Relaxed structures from a DFT study of these cases:
- an As dangling bond (backed by two Ga and one Al) with added F near the interface of Al2O3 on As-terminated GaAs(001)
- an As dangling bond (backed by two Ga and one Al) near the interface of Al2O3 on As-terminated GaAs(001)

They can include metastable forms and reference structures, such as a clean host or a free molecule. Learned potentials proposed many of the starting structures, and made any amorphous part.

A periodic cell (Al56As56FGa48H3O78, charge -1, net moment 1 μB), relaxed in r2SCAN:
242
Lattice="11.3358 0 0 0 11.3358 0 -0.0883 -0.3394 31.3893" pbc="T T T"
As 9.66 3.502 0.021
As 3.615 3.584 0.313
As 7.552 7.362 0.288
As 0.894 0.42 0.369
As 2.218 7.529 0.57
As 10.363 10.031 0.562
As 4.865 10.174 0.75
As 6.596 0.632 0.9
Ga 8.687 5.359 1.35
Ga 11.235 2.606 1.586
Ga 5.43 2.747 1.741
Ga 2.84 5.46 1.692
Ga 0.261 8.165 1.83
Ga 5.949 8.24 1.903
Ga 2.789 11.059 1.895
Ga 8.64 11.019 2.064
As 7.146 4.055 2.986
As 1.395 3.984 3.099
As 9.982 6.759 3.054
As 4.374 6.808 3.166
As 4.181 1.234 3.273
As 10.01 1.247 3.282
As 1.489 9.63 3.37
As 7.218 9.619 3.445
Ga 0.008 5.367 4.548
Ga 2.788 2.66 4.642
Ga 8.477 2.65 4.552
Ga 5.787 5.397 4.556
Ga 8.667 8.131 4.667
Ga 2.948 8.168 4.651
Ga 0.059 11.111 4.695
Ga 5.67 11.116 4.657
As 7.119 1.197 6.024
As 4.305 4.025 6.009
As 9.92 4.002 6.027
As 1.46 6.757 6.008
As 1.457 1.193 6.098
As 7.165 6.776 6.059
As 4.296 9.648 6.064
As 10.003 9.633 6.07
Ga 5.684 2.588 7.435
Ga 0.082 8.197 7.444
Ga 5.732 8.227 7.444
Ga 8.531 11.063 7.43
Ga -0.006 2.577 7.463
Ga 2.876 5.39 7.458
Ga 8.542 5.377 7.494
Ga 2.872 11.068 7.478
As 9.934 1.135 8.879
As 4.3 1.158 8.874
As 1.44 3.97 8.877
As 7.101 3.965 8.888
As 4.291 6.824 8.868
As 9.973 6.809 8.872
As 1.458 9.618 8.877
As 7.129 9.646 8.872
Ga 2.857 2.548 10.291
Ga 8.507 2.541 10.3
Ga 0.017 5.375 10.292
Ga 5.697 5.405 10.285
Ga 2.867 8.216 10.306
Ga 8.54 8.21 10.281
Ga 0.008 11.011 10.274
Ga 5.717 11.077 10.287
As 1.434 1.087 11.666
As 7.133 1.121 11.75
As 4.277 3.997 11.694
As 9.888 3.996 11.708
As 1.439 6.768 11.713
As 7.132 6.792 11.719
As 9.917 9.614 11.726
As 4.287 9.664 11.687
Ga 11.288 2.488 13.006
Ga 5.723 2.612 13.096
Ga -0.037 8.132 13.105
Ga 5.724 8.261 13.068
Ga 2.867 11.053 13.128
Ga 2.843 5.359 13.156
Ga 8.484 5.374 13.231
Ga 8.53 11.018 13.206
As 1.391 3.811 14.425
As 1.414 9.539 14.45
As 9.986 1.126 14.537
As 4.289 1.233 14.475
As 4.331 6.856 14.491
As 7.068 9.581 14.612
As 7.068 3.933 14.674
As 9.936 6.772 14.661
Ga 5.686 -0.162 15.896
Ga 11.25 5.072 15.895
Ga 2.862 8.217 15.902
Ga 0.141 11.008 15.902
Ga 2.822 2.53 15.984
Ga 5.516 5.347 16.018
Ga 8.556 2.461 16.07
Ga 8.559 8.258 16.124
As 1.942 6.107 16.988
As 3.73 10.227 17.148
As 9.612 10.169 17.152
As 1.879 0.64 17.391
As 3.72 4.385 17.429
As 7.055 1.059 17.534
As 10.153 3.613 17.486
As 7.068 6.703 17.51
H 5.957 2.147 17.694
H 1.468 6.359 18.4
Al 8.697 5.192 18.591
Al 10.017 9.81 19.424
Al 4.224 10.229 19.508
O 9.72 6.082 19.712
Al 6.371 7.363 19.733
O 10.873 8.296 19.968
O 5.035 8.693 20.021
O 5.3 0.256 20.091
O 8.169 4.294 20.137
O 8.378 10.09 20.111
O 2.55 10.272 20.168
Al 7.249 0.084 20.312
O 2.702 1.953 20.273
O 2.207 7.448 20.25
Al 1.456 0.535 20.424
O 5.451 3.212 20.411
Al 1.167 9.034 20.405
O 0.045 10.617 20.418
O 5.104 6.222 20.459
O 8.237 1.559 20.561
Al 4.42 1.757 20.576
O 0.234 1.925 20.61
O 0.328 4.592 20.635
Al 3.915 7.515 20.724
Al 7.22 3.027 20.8
O 2.815 4.645 20.816
Al 1.519 5.871 20.816
O 7.717 7.704 20.81
Al 9.861 4.722 20.941
Al 9.569 7.386 20.94
Al 1.507 3.23 20.961
Al 4.566 4.658 21.134
Al 9.963 1.617 21.29
Al 7.838 9.188 21.888
O 9.665 3.225 22.067
O 7.182 10.878 22.122
O 9.701 6.016 22.19
O 9.579 8.866 22.154
O 1.044 9.011 22.18
O 1.745 0.581 22.288
O 4.371 1.659 22.343
Al 10.912 10.08 22.4
O 10.117 0.356 22.495
O 1.286 6.324 22.53
O 3.732 7.671 22.458
O 6.974 2.848 22.575
O 4.816 4.478 22.85
O 1.447 3.405 22.907
O 4.13 10.207 22.903
Al 3.381 0.348 23.022
Al 2.039 7.862 23.047
O 6.638 8.487 23.174
Al 4.897 8.773 23.288
Al 5.411 2.578 23.439
Al 8.532 3.009 23.409
Al 1.316 1.755 23.589
Al 1.262 5.023 23.745
Al 7.474 0.18 23.76
Al 9.48 5.887 23.921
O 8.603 1.499 24.228
O 11.176 10.279 24.197
O 8.413 4.464 24.33
O 5.975 0.894 24.369
O 8.696 7.36 24.447
Al 10.012 0.355 24.544
O 2.721 1.081 24.496
O -0.069 1.738 24.616
Al 4.545 5.019 24.592
O 2.728 5.58 24.599
O 8.617 10.362 24.553
O 11.04 5.327 24.661
O 2.028 8.442 24.695
Al 6.699 7.621 24.829
O 4.906 3.277 24.944
O 6.22 5.891 25
O 4.888 8.205 24.955
Al 9.072 8.841 25.351
Al 0.739 9.471 25.423
Al 7.417 4.825 25.804
Al 3.447 8.949 25.855
O 4.216 10.548 25.945
Al 5.578 0.32 26.007
Al 2.824 0.496 26.186
O 7.527 8.481 26.271
O 10.678 8.701 26.298
Al -0.074 1.92 26.409
Al 2.704 5.991 26.431
O 1.876 10.305 26.409
O 10.252 0.432 26.486
O 4.12 4.992 26.487
Al 10.77 5.086 26.528
O 8.872 5.573 26.545
Al 4.683 3.337 26.726
O 4.422 1.469 26.834
O 1.67 1.82 26.79
O 6.956 0.015 26.939
O 10.522 3.402 26.915
O 1.108 5.555 26.934
O 6.5 3.775 26.955
O 3.145 7.639 27.015
Al 7.662 8.367 28.001
Al 11.067 8.625 28.126
Al 10.273 0.234 28.264
Al 8.749 5.606 28.32
O 3.734 3.109 28.423
O 10.478 5.473 28.447
Al 1.691 2.308 28.527
O 7.36 6.701 28.486
O 9.355 8.561 28.631
Al 6.907 0.083 28.661
Al 4.412 1.356 28.747
O 11.147 1.702 28.654
Al 6.76 3.534 28.735
O 0.999 7.581 28.668
O 0.154 10.288 28.664
Al 2.888 7.655 28.841
O 8.428 3.985 28.867
Al 0.954 5.683 28.946
O 5.106 -0.276 29
O 6.2 1.89 28.991
Al 10.5 3.482 28.994
O 1 3.817 29.041
O 8.761 -0.051 29.13
O 2.627 0.857 29.053
O 2.845 5.828 29.052
O 7.055 9.495 29.233
O 4.797 7.748 29.326
O 2.92 9.423 29.333
O 5.625 4.83 29.405
Al 1.716 10.707 29.544
Al 3.857 4.462 29.626
Al 4.711 9.508 29.745
Al 6.065 6.542 29.761
Al 8.749 9.655 30.003
F 0.486 5.818 30.601
H 6.888 0.457 30.833

A periodic cell (Al56As56FGa48H3O78, charge -2), relaxed in r2SCAN:
242
Lattice="11.3358 0 0 0 11.3358 0 -0.0883 -0.3394 31.3893" pbc="T T T"
H 8.182 2.027 0.043
As 9.803 3.642 0.017
As 7.106 0.942 0.331
As 3.71 3.608 0.313
As 7.525 7.354 0.275
As 2.391 7.636 0.31
As 0.897 0.43 0.369
As 10.384 10.05 0.581
As 4.126 9.38 0.816
Ga 8.72 5.408 1.344
Ga 5.652 2.584 1.537
Ga 11.322 2.631 1.552
Ga 3.037 5.559 1.635
Ga 0.394 8.253 1.728
Ga 5.928 8.185 1.928
Ga 2.742 11.026 1.943
Ga 8.599 11.194 1.932
As 7.195 4.031 2.94
As 1.49 4.064 3.01
As 10.09 6.806 2.966
As 4.285 1.204 3.115
As 10.067 1.273 3.245
As 4.451 6.753 3.268
As 7.232 9.7 3.296
As 1.471 9.627 3.429
Ga 2.886 2.658 4.492
Ga 8.537 2.667 4.506
Ga 0.065 5.382 4.485
Ga 8.696 8.199 4.524
Ga 5.859 5.314 4.569
Ga 5.707 11.123 4.577
Ga 2.984 8.17 4.656
Ga 0.044 11.13 4.692
As 1.527 1.219 6.011
As 7.154 1.203 5.973
As 4.342 3.977 5.989
As 9.974 4.024 5.983
As 1.487 6.759 5.994
As 7.233 6.803 5.979
As 9.992 9.641 6.041
As 4.349 9.67 6.03
Ga 0.056 2.588 7.396
Ga 5.728 2.567 7.411
Ga 2.914 5.376 7.415
Ga 8.592 5.408 7.436
Ga 0.097 8.209 7.403
Ga 5.784 8.229 7.387
Ga 2.91 11.09 7.425
Ga 8.54 11.076 7.398
As 9.975 1.15 8.826
As 7.143 3.983 8.839
As 4.331 6.826 8.82
As 1.487 9.636 8.829
As 7.153 9.651 8.85
As 4.332 1.155 8.858
As 1.475 3.972 8.851
As 10.005 6.821 8.852
Ga 5.731 5.41 10.246
Ga 0.036 11.024 10.233
Ga 2.889 2.552 10.265
Ga 8.546 2.555 10.253
Ga 0.05 5.379 10.263
Ga 2.897 8.223 10.253
Ga 8.569 8.22 10.255
Ga 5.741 11.073 10.268
As 1.457 1.094 11.642
As 7.167 1.132 11.716
As 4.307 4.006 11.669
As 9.916 4.002 11.686
As 1.469 6.779 11.683
As 7.158 6.799 11.694
As 9.946 9.626 11.701
As 4.306 9.661 11.665
Ga -0.025 2.492 12.987
Ga 5.747 8.264 13.047
Ga 5.751 2.615 13.069
Ga 2.868 5.367 13.13
Ga -0.012 8.14 13.08
Ga 2.885 11.054 13.103
Ga 8.508 5.381 13.206
Ga 8.555 11.028 13.182
As 4.309 1.236 14.449
As 1.408 3.824 14.408
As 1.431 9.547 14.436
As 10.006 1.132 14.526
As 4.354 6.862 14.474
As 9.952 6.782 14.645
As 7.086 9.591 14.595
As 7.089 3.943 14.653
Ga 5.702 -0.151 15.883
Ga 11.265 5.082 15.884
Ga 2.883 8.225 15.884
Ga 0.158 11.014 15.897
Ga 2.841 2.535 15.959
Ga 5.532 5.351 16.004
Ga 8.566 2.467 16.054
Ga 8.572 8.267 16.117
As 1.962 6.117 16.971
As 3.746 10.235 17.144
As 9.63 10.172 17.155
As 1.9 0.652 17.379
As 3.735 4.387 17.414
As 7.058 1.079 17.524
As 10.157 3.626 17.476
As 7.069 6.707 17.518
H 5.96 2.169 17.662
H 1.507 6.384 18.385
Al 8.685 5.179 18.602
Al 9.995 9.809 19.436
Al 4.203 10.22 19.516
O 9.699 6.068 19.731
Al 6.341 7.35 19.744
O 10.84 8.29 19.981
O 5.002 8.676 20.026
O 5.288 0.244 20.105
O 8.151 4.273 20.145
O 8.355 10.084 20.118
O 2.527 10.259 20.177
O 2.684 1.936 20.312
O 2.174 7.427 20.271
Al 7.227 0.067 20.354
O 5.428 3.2 20.441
Al 1.138 9.021 20.42
O 0.028 10.607 20.428
Al 1.436 0.521 20.469
O 5.077 6.209 20.48
O 8.21 1.545 20.585
Al 4.403 1.741 20.61
O 0.213 1.913 20.639
O 0.305 4.579 20.667
Al 3.885 7.503 20.745
Al 7.199 3.015 20.829
O 2.793 4.629 20.844
O 7.684 7.696 20.824
Al 1.497 5.853 20.861
Al 1.484 3.215 21.005
Al 9.836 4.711 20.964
Al 9.538 7.377 20.952
Al 4.544 4.647 21.172
Al 9.939 1.603 21.317
Al 7.802 9.161 21.928
O 9.633 3.213 22.087
O 9.661 6.009 22.204
O 9.546 8.849 22.171
O 1.012 8.992 22.194
O 7.158 10.858 22.151
O 1.724 0.567 22.322
O 4.368 1.626 22.375
Al 10.88 10.059 22.429
O 10.089 0.334 22.508
O 3.698 7.658 22.478
O 6.948 2.823 22.605
O 1.265 6.306 22.57
O 1.426 3.392 22.944
O 4.791 4.466 22.884
O 4.118 10.192 22.897
Al 3.361 0.325 23.055
Al 2.008 7.851 23.078
O 6.601 8.465 23.198
Al 4.862 8.755 23.319
Al 8.508 2.993 23.439
Al 5.389 2.55 23.482
Al 1.3 1.742 23.637
Al 7.447 0.16 23.796
Al 1.24 5.013 23.801
Al 9.44 5.88 23.937
O 8.582 1.479 24.245
O 11.144 10.26 24.215
O 8.376 4.454 24.345
O 5.967 0.857 24.455
O 2.711 1.061 24.522
O 8.657 7.351 24.466
Al 9.99 0.338 24.579
O 11.24 1.719 24.646
Al 4.498 4.998 24.637
O 8.582 10.344 24.583
O 10.993 5.316 24.667
O 2.699 5.561 24.659
O 1.999 8.45 24.713
Al 6.657 7.604 24.866
O 4.843 3.242 24.966
O 6.184 5.873 25.025
O 4.852 8.187 24.98
Al 9.031 8.823 25.388
Al 0.703 9.461 25.454
Al 7.383 4.811 25.827
Al 3.411 8.927 25.898
O 4.192 10.519 25.984
Al 5.572 0.272 26.111
Al 2.806 0.483 26.218
O 7.484 8.475 26.295
O 10.635 8.69 26.317
O 1.837 10.311 26.424
O 10.209 0.404 26.487
Al 11.222 1.899 26.46
O 4.111 4.956 26.517
Al 10.713 5.079 26.534
O 8.831 5.569 26.564
Al 2.685 5.947 26.556
Al 4.652 3.291 26.749
O 1.648 1.828 26.776
O 4.389 1.431 26.886
O 10.457 3.395 26.905
O 1.044 5.532 26.926
O 6.475 3.735 26.951
O 3.09 7.628 27.045
O 6.864 -0.037 27.154
Al 7.605 8.398 28.038
Al 11.004 8.612 28.155
Al 10.221 0.206 28.269
Al 8.7 5.612 28.346
O 3.641 3.089 28.423
Al 1.714 2.339 28.5
O 10.428 5.456 28.468
O 7.312 6.71 28.481
O 11.098 1.693 28.596
Al 6.711 3.535 28.741
O 0.923 7.548 28.667
O 9.301 8.551 28.662
O 0.112 10.276 28.659
Al 4.361 1.337 28.819
Al 6.839 0.07 28.915
O 8.376 3.985 28.889
Al 0.898 5.663 28.943
O 2.799 5.78 28.914
Al 2.808 7.641 28.89
O 6.1 1.925 29.028
Al 10.465 3.469 28.961
O 0.952 3.804 29.019
O 2.57 0.859 29.051
O 5.019 -0.277 29.222
O 8.757 -0.089 29.167
O 4.739 7.737 29.318
O 2.844 9.436 29.263
O 7.005 9.459 29.317
O 5.574 4.842 29.361
Al 1.66 10.715 29.525
Al 3.816 4.46 29.598
Al 6.016 6.547 29.749
Al 4.581 9.471 29.856
Al 8.693 9.649 30.074
F 0.546 5.787 30.627

A periodic cell (Al56As56FGa48H3O78, charge -1, net moment 1 μB), relaxed in r2SCAN:
242
Lattice="11.3358 0 0 0 11.3358 0 -0.0883 -0.3394 31.3893" pbc="T T T"
H 8.255 2.142 0.032
As 10.044 3.902 0.105
As 7.187 1.075 0.327
As 3.701 3.624 0.323
As 7.504 7.356 0.297
As 2.365 7.637 0.32
As 0.89 0.432 0.368
As 10.375 10.06 0.589
As 4.105 9.383 0.818
Ga 5.64 2.633 1.548
Ga 8.627 5.475 1.491
Ga 3.033 5.574 1.643
Ga 0.032 2.577 1.652
Ga 0.388 8.268 1.747
Ga 5.905 8.197 1.94
Ga 8.604 11.214 1.938
Ga 2.738 11.036 1.951
As 7.167 4.035 2.991
As 1.495 4.081 3.037
As 10.091 6.836 3.008
As 4.292 1.216 3.109
As 10.048 1.272 3.285
As 4.436 6.768 3.282
As 7.218 9.728 3.286
As 1.467 9.644 3.44
Ga 2.897 2.661 4.509
Ga 0.057 5.39 4.52
Ga 8.679 8.236 4.544
Ga 8.531 2.681 4.553
Ga 5.841 5.351 4.609
Ga 5.701 11.139 4.589
Ga 2.977 8.187 4.674
Ga 0.054 11.137 4.724
As 1.531 1.235 6.024
As 7.144 1.212 5.99
As 4.337 3.99 6.004
As 9.97 4.038 6.007
As 1.483 6.772 6.006
As 7.23 6.831 5.994
As 4.345 9.685 6.038
As 9.986 9.659 6.057
Ga 0.057 2.599 7.418
Ga 5.722 2.58 7.432
Ga 2.907 5.388 7.434
Ga 0.088 8.219 7.419
Ga 5.776 8.248 7.407
Ga 2.909 11.101 7.442
Ga 8.535 11.09 7.421
Ga 8.584 5.427 7.456
As 9.973 1.162 8.836
As 7.137 3.998 8.847
As 4.326 6.838 8.827
As 1.482 9.647 8.834
As 4.328 1.166 8.869
As 1.472 3.984 8.863
As 10.001 6.834 8.864
As 7.148 9.664 8.863
Ga 0.033 11.032 10.245
Ga 2.885 2.562 10.28
Ga 8.542 2.567 10.264
Ga 0.044 5.39 10.277
Ga 5.724 5.422 10.258
Ga 2.89 8.233 10.264
Ga 8.562 8.23 10.27
Ga 5.736 11.085 10.283
As 1.454 1.102 11.648
As 7.164 1.143 11.721
As 4.304 4.016 11.674
As 9.911 4.012 11.691
As 1.465 6.789 11.688
As 7.153 6.808 11.7
As 9.943 9.635 11.706
As 4.301 9.671 11.67
Ga -0.03 2.499 12.992
Ga 5.747 2.624 13.076
Ga 2.864 5.376 13.136
Ga -0.017 8.148 13.086
Ga 5.741 8.272 13.053
Ga 2.88 11.062 13.111
Ga 8.502 5.389 13.214
Ga 8.551 11.036 13.187
As 1.406 3.829 14.408
As 1.427 9.553 14.438
As 10.003 1.138 14.527
As 4.306 1.244 14.452
As 4.349 6.869 14.476
As 9.95 6.788 14.646
As 7.083 9.598 14.595
As 7.085 3.948 14.656
Ga 5.699 -0.146 15.883
Ga 11.262 5.085 15.883
Ga 2.877 8.228 15.885
Ga 0.154 11.019 15.898
Ga 2.836 2.541 15.964
Ga 5.528 5.356 16.004
Ga 8.563 2.47 16.055
Ga 8.568 8.271 16.115
As 1.956 6.121 16.97
As 3.742 10.237 17.137
As 9.623 10.179 17.151
As 1.895 0.654 17.379
As 3.731 4.394 17.415
As 7.056 1.08 17.524
As 10.162 3.622 17.472
As 7.07 6.706 17.509
H 5.958 2.17 17.667
H 1.494 6.384 18.382
Al 8.686 5.176 18.588
Al 9.998 9.803 19.426
Al 4.206 10.21 19.504
O 9.702 6.064 19.716
Al 6.346 7.343 19.735
O 10.846 8.285 19.97
O 5.006 8.668 20.02
O 5.29 0.233 20.097
O 8.154 4.267 20.132
O 8.359 10.074 20.114
O 2.531 10.253 20.168
Al 7.23 0.06 20.34
O 2.689 1.93 20.302
O 2.182 7.423 20.262
O 5.431 3.19 20.43
Al 1.144 9.014 20.409
O 0.028 10.601 20.427
Al 1.441 0.514 20.453
O 5.085 6.199 20.474
O 8.215 1.536 20.577
Al 4.407 1.73 20.597
O 0.218 1.905 20.629
O 0.309 4.573 20.653
Al 3.892 7.492 20.736
Al 7.204 3.007 20.812
O 2.796 4.624 20.832
Al 1.5 5.849 20.842
O 7.688 7.688 20.816
Al 9.839 4.704 20.945
Al 9.542 7.371 20.937
Al 1.488 3.21 20.984
Al 4.547 4.636 21.155
Al 9.943 1.596 21.305
Al 7.808 9.156 21.913
O 9.639 3.206 22.074
O 7.157 10.85 22.141
O 9.668 6.001 22.188
O 9.551 8.84 22.163
O 1.02 8.987 22.183
O 1.731 0.559 22.311
O 4.373 1.614 22.364
Al 10.886 10.051 22.408
O 10.092 0.329 22.503
O 3.708 7.644 22.471
O 6.952 2.819 22.591
O 1.27 6.302 22.554
O 1.429 3.386 22.929
O 4.788 4.444 22.872
O 4.105 10.175 22.919
Al 3.365 0.318 23.046
Al 2.016 7.847 23.062
O 6.609 8.457 23.194
Al 4.87 8.742 23.311
Al 8.511 2.984 23.421
Al 5.389 2.557 23.458
Al 1.305 1.735 23.615
Al 7.444 0.151 23.784
Al 1.243 5.004 23.773
Al 9.443 5.874 23.914
O 8.581 1.472 24.235
O 11.143 10.246 24.2
O 8.385 4.445 24.333
Al 9.991 0.328 24.545
O 5.967 0.84 24.452
O 2.713 1.059 24.515
O 8.659 7.335 24.466
O 11.245 1.711 24.627
Al 4.505 4.986 24.622
O 2.701 5.546 24.643
O 8.581 10.336 24.576
O 10.999 5.315 24.655
O 2.004 8.432 24.706
Al 6.665 7.595 24.858
O 4.872 3.236 24.962
O 6.184 5.863 25.015
O 4.86 8.176 24.977
Al 9.035 8.816 25.376
Al 0.707 9.45 25.434
Al 7.386 4.8 25.805
Al 3.418 8.91 25.884
O 4.187 10.507 25.996
Al 5.572 0.257 26.1
Al 2.803 0.468 26.204
O 7.494 8.458 26.298
O 10.642 8.678 26.307
Al 11.229 1.884 26.427
O 1.826 10.303 26.417
O 10.213 0.396 26.468
O 4.102 4.94 26.513
Al 10.72 5.079 26.505
Al 2.679 5.938 26.509
O 8.83 5.545 26.564
Al 4.662 3.282 26.739
O 1.645 1.812 26.78
O 4.393 1.423 26.885
O 10.471 3.388 26.881
O 1.049 5.521 26.927
O 6.487 3.735 26.953
O 3.088 7.609 27.035
O 6.853 -0.062 27.156
Al 7.616 8.384 28.04
Al 11.016 8.604 28.134
Al 10.218 0.198 28.242
Al 8.701 5.585 28.339
O 3.637 3.078 28.43
Al 1.741 2.342 28.493
O 10.429 5.429 28.461
O 7.33 6.695 28.503
O 11.06 1.691 28.599
Al 6.725 3.517 28.731
O 0.92 7.53 28.671
O 9.318 8.54 28.657
O 0.109 10.27 28.655
Al 4.368 1.321 28.81
Al 6.845 0.054 28.909
Al 10.455 3.451 28.855
O 8.411 3.936 28.9
Al 0.899 5.647 28.944
Al 2.806 7.625 28.873
O 6.105 1.914 29.019
O 0.937 3.785 29.017
O 2.795 5.769 28.952
O 2.573 0.852 29.055
O 8.763 -0.089 29.157
O 5.031 -0.286 29.256
O 4.742 7.729 29.32
O 2.835 9.423 29.257
O 7.034 9.451 29.333
O 5.591 4.825 29.364
Al 1.656 10.71 29.512
Al 3.829 4.453 29.6
Al 6.018 6.536 29.754
Al 4.562 9.459 29.859
Al 8.732 9.647 30.048
F 0.509 5.749 30.634

A periodic cell (Al56As56FGa48H3O78), relaxed in r2SCAN:
242
Lattice="11.3358 0 0 0 11.3358 0 -0.0883 -0.3394 31.3893" pbc="T T T"
As 9.873 3.734 0.145
H 8.611 2.513 0.159
As 3.724 3.635 0.346
As 7.487 7.335 0.317
As 2.334 7.629 0.34
As 0.893 0.429 0.375
As 7.328 1.263 0.385
As 10.363 10.071 0.599
As 4.096 9.374 0.821
Ga 8.579 5.465 1.526
Ga 5.667 2.699 1.582
Ga 0.022 2.538 1.688
Ga 3.025 5.581 1.655
Ga 0.37 8.271 1.764
Ga 5.888 8.189 1.948
Ga 2.74 11.031 1.956
Ga 8.623 11.242 1.964
As 1.48 4.085 3.034
As 10.083 6.825 3.013
As 4.31 1.214 3.103
As 7.157 4.061 3.066
As 10.059 1.262 3.345
As 4.42 6.773 3.304
As 7.204 9.742 3.279
As 1.462 9.647 3.454
Ga 2.898 2.663 4.501
Ga 0.049 5.39 4.534
Ga 8.67 8.245 4.54
Ga 8.53 2.679 4.595
Ga 5.703 11.147 4.604
Ga 5.819 5.374 4.657
Ga 2.967 8.193 4.693
Ga 0.066 11.125 4.766
As 1.543 1.242 6.034
As 7.138 1.21 6.011
As 4.319 3.989 6.016
As 9.973 4.043 6.027
As 1.476 6.771 6.016
As 7.225 6.855 6.009
As 4.344 9.692 6.047
As 9.979 9.649 6.07
Ga 0.06 2.602 7.432
Ga 5.712 2.581 7.447
Ga 0.08 8.214 7.435
Ga 5.772 8.26 7.426
Ga 8.532 11.087 7.437
Ga 2.896 5.388 7.45
Ga 8.58 5.437 7.467
Ga 2.913 11.107 7.456
As 9.975 1.161 8.839
As 7.131 4.005 8.848
As 4.319 6.842 8.83
As 1.48 9.65 8.833
As 4.325 1.169 8.882
As 1.469 3.985 8.876
As 9.995 6.835 8.877
As 7.145 9.668 8.877
Ga 2.881 2.564 10.293
Ga 8.54 2.57 10.265
Ga 0.038 5.389 10.289
Ga 5.719 5.426 10.264
Ga 2.886 8.236 10.269
Ga 8.557 8.232 10.282
Ga 0.031 11.032 10.251
Ga 5.733 11.089 10.296
As 1.451 1.102 11.65
As 7.163 1.147 11.722
As 4.301 4.02 11.676
As 9.906 4.012 11.694
As 1.462 6.792 11.689
As 7.148 6.81 11.703
As 9.942 9.637 11.707
As 4.295 9.672 11.672
Ga -0.034 2.498 12.995
Ga 5.745 2.628 13.079
Ga 2.861 5.379 13.14
Ga -0.02 8.148 13.089
Ga 5.736 8.274 13.056
Ga 2.876 11.062 13.116
Ga 8.496 5.39 13.217
Ga 8.549 11.037 13.19
As 4.303 1.245 14.448
As 1.404 3.83 14.403
As 1.424 9.551 14.437
As 10.001 1.138 14.527
As 4.346 6.87 14.476
As 9.947 6.788 14.643
As 7.081 9.598 14.591
As 7.082 3.95 14.656
Ga 5.699 -0.143 15.878
Ga 11.259 5.085 15.88
Ga 2.875 8.229 15.887
Ga 0.151 11.016 15.897
Ga 2.834 2.542 15.962
Ga 5.526 5.358 16.005
Ga 8.56 2.47 16.054
Ga 8.566 8.271 16.116
As 1.951 6.123 16.965
As 3.744 10.239 17.131
As 9.617 10.182 17.146
As 1.893 0.654 17.372
As 3.727 4.395 17.41
As 7.051 1.087 17.516
As 10.163 3.619 17.465
As 7.07 6.706 17.503
H 5.952 2.176 17.651
H 1.488 6.388 18.375
Al 8.687 5.173 18.582
Al 9.997 9.802 19.422
Al 4.208 10.208 19.499
O 9.702 6.062 19.71
Al 6.347 7.342 19.732
O 10.847 8.284 19.964
O 5.008 8.667 20.015
O 5.292 0.23 20.094
O 8.157 4.262 20.124
O 8.359 10.073 20.112
O 2.532 10.252 20.159
Al 7.228 0.055 20.345
O 2.69 1.928 20.292
O 2.184 7.422 20.256
Al 1.442 0.511 20.446
O 5.431 3.188 20.426
Al 1.146 9.012 20.401
O 0.028 10.599 20.423
O 5.087 6.197 20.469
O 8.214 1.532 20.575
Al 4.408 1.728 20.59
O 0.219 1.902 20.625
O 0.31 4.571 20.644
Al 3.894 7.49 20.73
Al 7.204 3.004 20.805
O 2.797 4.623 20.824
Al 1.5 5.848 20.832
O 7.689 7.684 20.813
Al 9.841 4.7 20.938
Al 9.544 7.368 20.93
Al 1.49 3.208 20.97
Al 4.547 4.635 21.148
Al 9.944 1.593 21.299
Al 7.81 9.151 21.909
O 9.641 3.203 22.069
O 7.156 10.843 22.142
O 9.673 5.998 22.182
O 9.553 8.835 22.16
O 1.024 8.987 22.177
O 1.736 0.553 22.303
O 4.373 1.611 22.359
Al 10.888 10.047 22.398
O 10.093 0.326 22.5
O 1.271 6.302 22.546
O 3.711 7.639 22.467
O 6.95 2.82 22.586
O 1.433 3.383 22.918
O 4.786 4.439 22.868
O 4.107 10.169 22.93
Al 3.368 0.313 23.041
Al 2.019 7.847 23.053
O 6.614 8.45 23.196
Al 4.874 8.733 23.307
Al 5.385 2.563 23.448
Al 8.511 2.982 23.413
Al 1.31 1.733 23.598
Al 7.442 0.147 23.782
Al 1.242 5 23.756
Al 9.448 5.87 23.906
O 8.58 1.47 24.23
O 11.142 10.24 24.193
O 8.392 4.441 24.331
O 5.963 0.836 24.446
Al 9.991 0.324 24.526
O 2.711 1.055 24.512
O 8.661 7.327 24.47
O 11.248 1.71 24.609
Al 4.506 4.981 24.616
O 2.698 5.54 24.634
O 8.581 10.334 24.577
O 11.004 5.312 24.654
O 2.007 8.428 24.703
Al 6.67 7.589 24.857
O 4.87 3.233 24.959
O 6.183 5.857 25.016
O 4.863 8.168 24.977
Al 9.038 8.812 25.372
Al 0.709 9.448 25.425
Al 7.39 4.796 25.798
Al 3.423 8.896 25.875
O 4.176 10.499 26.002
Al 5.562 0.25 26.085
Al 2.796 0.461 26.198
O 7.5 8.449 26.305
O 10.648 8.672 26.305
Al 11.238 1.883 26.398
O 1.812 10.304 26.422
O 10.22 0.401 26.459
O 4.088 4.934 26.517
Al 10.725 5.076 26.499
Al 2.666 5.933 26.478
O 8.835 5.537 26.569
Al 4.657 3.277 26.734
O 1.645 1.811 26.783
O 4.391 1.417 26.888
O 10.481 3.381 26.878
O 6.485 3.736 26.948
O 1.05 5.514 26.944
O 3.081 7.595 27.032
O 6.842 -0.083 27.138
Al 7.622 8.384 28.047
Al 11.027 8.597 28.126
Al 10.23 0.199 28.226
Al 8.703 5.577 28.34
O 3.64 3.07 28.444
Al 1.728 2.329 28.5
O 10.428 5.41 28.476
O 7.34 6.696 28.522
O 11.069 1.685 28.613
Al 6.726 3.512 28.718
O 0.919 7.52 28.692
O 9.33 8.541 28.657
O 0.107 10.264 28.661
Al 4.372 1.316 28.809
Al 10.452 3.44 28.827
Al 6.859 0.062 28.876
O 8.415 3.924 28.898
Al 2.808 7.615 28.862
O 6.119 1.904 29.003
O 0.928 3.773 29.046
Al 0.894 5.637 28.975
O 2.788 5.768 29.005
O 8.769 -0.071 29.143
O 2.577 0.844 29.06
O 5.057 -0.277 29.307
O 4.748 7.729 29.322
O 2.838 9.416 29.258
O 7.059 9.466 29.347
O 5.595 4.817 29.366
Al 1.658 10.704 29.506
Al 3.833 4.446 29.606
Al 6.017 6.528 29.757
Al 4.559 9.456 29.866
Al 8.766 9.664 30.024
F 0.464 5.708 30.669
